Simulation summary

1. Al3Pd4Hf (space group R-3m), -2% (0001) biaxial strain: r2SCAN DOS within ~0.2 eV of EF 0.480 states/eV per atom, E_strain 8.163 meV per atom, mean in-plane stress (negative in compression) -4.175 GPa